Computed values

SrPr4Sn15 in P4/mmm, interstitial Br | r2SCAN (remark: with one Sn atom pushed out of its site) | ΔV on adding one Br atom 64.2 Å^3
Hf4N3 in R3m, interstitial Br | r2SCAN | ΔV on adding one Br atom 17.1 Å^3 | change in total magnetization of the cell upon insertion of one Br atom -8.13 μ_B
Hf5CN4 in R-3m, interstitial Br | r2SCAN (remark: with one N atom pushed out of its site) | ΔV on adding one Br atom 28.8 Å^3
triclinic N8Zr7 in P-1, Br_i center | r2SCAN | ΔV on adding one Br atom 12.6 Å^3 | change in total magnetization of the cell upon insertion of one Br atom 0.00 μ_B
tetragonal Ge3Ru2 in P-4c2, Br_i center | r2SCAN | ΔV on adding one Br atom 22.7 Å^3 | change in total magnetization of the cell upon insertion of one Br atom 0.00 μ_B
IrSi64 in R-3m, interstitial Br | r2SCAN | ΔV on adding one Br atom 24.6 Å^3 | change in total magnetization of the cell upon insertion of one Br atom 0.00 μ_B
monoclinic dysprosia in C2/m, Br_i center | r2SCAN (remark: 4f moments left out) | ΔV on adding one Br atom 31.7 Å^3 | change in total magnetization of the cell upon insertion of one Br atom 1 μ_B